Computed values

Task: estimate the r2SCAN meta-GGA result for Ti substituting for Al at the Σ5 (210)[001] symmetric tilt grain boundary in L12 Al3Sc (substituting on the most open Al site, one solute atom per 1.12 nm²) (remark: not checked against measurements).
Answer: solute segregation energy, referenced to a substitutional site in bulk Al3Sc (negative values favour segregation) -0.29 eV

Q: What does r²SCAN+rVV10 give for the reaction Si-O + H2 → Si-H + H-O of one molecule with one Si-O bond in OSG network (SiCOH) of composition Si22C22O33H66 with as many CH3 groups as silicon atoms (at one 1.63 Å bond picked as typical, with the attacked Si bonded to 3 O and 1 C, and the leaving O to 2 Si at an angle of 148° to the bond) (remark: the glass is a bond-switching model)?
A: The calculated E_g(Γ) before the molecule arrives is 5.89 eV, the calculated zone-centre energy gap of the cell before the neighbouring molecule reacts is 5.96 eV, the calculated electronic gap of the cell at k = 0 in the transition state (TS) is 5.20 eV and the calculated Γ-point band gap of the product supercell is 5.82 eV.